Computed values

1. underdense amorphous InGaZnO4 of density 4.75 g/cm³, O atom (bonded to 1 In and 2 Ga; 2.89 Å from the defect) at an O vacancy (charge 0; the missing O was bonded to 2 Ga and 1 Zn; nearest metals Zn at 1.3 Å, Ga at 1.6 Å, Ga at 1.7 Å, Ga at 3.5 Å and In at 3.8 Å): r2SCAN meta-GGA (remark: such values missed their lab check; a learned potential made the glass) ¹⁷O quadrupole coupling C_Q (eQV_zz/h) 5.67 MHz, η (EFG) 0.23